We ran r²SCAN on GaBr2I [C2/m] (on the lattice of ScBr2I) and found that its CBM effective mass is 0.45 m_e.
When C$_{16}$H$_{12}$N$_8$Se$_2$ [#2] (P = 3 GPa) is calculated with mBJ, the CBM effective mass is 4.71 m_e.
When Mg$_2$RuH$_6$ [#225] (P = 3 GPa) is calculated with LDA, the CBM effective mass is 0.67 m_e.
When KCdCO$_3$F [#187] is calculated with PBEsol, the CBM effective mass is 0.41 m_e.
When Rb2LiAlH6 [Fm-3m] is calculated with PBEsol, the CBM effective mass is 0.46 m_e.
We ran AK13 on BaSrScSbO$_6$ [#146] (cell parameters taken from BaSrScBiO$_6$) and found that its CBM effective mass is 0.58 m_e.
When In4AlAs2Sb3 [Imm2] is calculated with LAK, the CBM effective mass is 0.04 m_e.
We ran HSE06 on Ca2HfTiO6 [I4/m] (at 6 GPa) (remark: doubtful) and found that its CBM effective mass is 0.91 m_e.
We ran r²SCAN on platinum(IV) fluoride (PtF$_4$) [#109] (uniaxially strained by -0.75% along [110]) (remark: doubtful: the cells may differ in a second way, such as a distortion that only some of them made, so their differences needn't come from the stated change) and found that its CBM effective mass is 4.92 m_e.
When C$_{34}$H$_{44}$ [#2] (P = 4.5 GPa) is calculated with vdW-DF2, the CBM effective mass is 2.08 m_e.
When Cu$_2$CdSiTe$_4$ [#40] (+6.75% shear, axes [100] and [010]) is calculated with HSE06 (remark: doubtful), the CBM effective mass is 0.29 m_e.
When C$_3$H$_6$N$_{10}$O$_3$ [#1] (P = 2 GPa) is calculated with HSE06+D3(BJ) (remark: doubtful), the CBM effective mass is 4.98 m_e.
When Ag2PtF6 [P-3m1] is calculated with SCAN, the CBM effective mass is 1.24 m_e.
We ran r²SCAN on Cd$_2$SnSe$_3$S [#8] and found that its CBM effective mass is 0.19 m_e.
When indium(II) sulfide (InS) [#58] (uniaxially strained by +3% along [100], zero transverse strain) is calculated with TASK, the CBM effective mass is 0.80 m_e. Experiment gives unstrained InS (orthorhombic, Pnnm) an electron mass of 0.4 m_e.
When LiAg$_2$SbSe$_4$ [#82] is calculated with r²SCAN, the CBM effective mass is 0.14 m_e.
We ran r²SCAN on PbCdSe$_2$ [#156] (P = 2 GPa) (remark: doubtful) and found that its CBM effective mass is 0.76 m_e.
When InAl$_2$Sb$_3$ [#44] (+1.5% shear, axes [010] and [100]) is calculated with PBEsol, the CBM effective mass is 0.05 m_e.
When hcp Ar [P63/mmc] (at 4 GPa) is calculated with r2SCAN+rVV10, the CBM effective mass is 0.47 m_e. Experimentally, Ar (solid, Fm-3m) at ambient pressure has an electron mass of 0.45 m_e (from Wannier series of methyl iodide impurity, impurity absorption spectra).
We ran r2SCAN+D3(BJ) on magnesium metasilicate (MgSiO$_3$) [#14] ((100) in-plane biaxial strain of +2%) and found that its CBM effective mass is 0.44 m_e.
We ran mBJ on HfSiO4 [Cmmm] (-2.4% biaxial strain in the (010) plane) and found that its CBM effective mass is 0.68 m_e.
We ran rMS-RPBEl on C$_{22}$H$_{12}$S$_2$ [#4] (P = 6 GPa) and found that its CBM effective mass is 1.46 m_e.
We ran r²SCAN on NiZnC$_6$N$_6$ [#225] and found that its CBM effective mass is 3.16 m_e.
We ran r2SCAN+D3(BJ) on Ag$_2$Bi$_2$ZrO$_4$Se$_2$ [#139] and found that its CBM effective mass is 0.25 m_e.
When Rb2TlLuCl6 [P4/mmm] is calculated with rev-vdW-DF2 (remark: doubtful: the gap is so narrow that the bands may be inverted), the CBM effective mass is 0.89 m_e.
When C$_2$H$_6$Se$_6$ [#14] (uniaxially strained by -1.5% along [010]) is calculated with r2SCAN+D3(BJ)+SOC, the CBM effective mass is 1.39 m_e.
When K$_2$PdHg$_2$Cl$_8$ [#12] ((100) in-plane biaxial strain of +3%) is calculated with GLLB-SC (remark: doubtful), the CBM effective mass is 2.69 m_e.
When krypton (Kr) [#194] is calculated with r2SCAN+D3(BJ), the CBM effective mass is 0.47 m_e. In experiments on Kr (solid, Fm-3m), the electron mass is 0.5 m_e (from Wannier series of methyl iodide impurity, impurity absorption spectra).
We ran PBEsol on AlGaTa2O8 [Cm] (remark: doubtful) and found that its CBM effective mass is 1.33 m_e.
When Zr$_3$TiO$_8$ [#121] ((001) in-plane biaxial strain of -0.8%) is calculated with PBEsol (remark: doubtful), the CBM effective mass is 2.94 m_e.
When AlAsSiS [#156] is calculated with rMGGAC, the CBM effective mass is 0.60 m_e.
When C$_{18}$H$_{14}$O$_2$Se$_2$ [#2] ((001) in-plane biaxial strain of +3%) is calculated with rVV10 (remark: doubtful), the CBM effective mass is 0.94 m_e.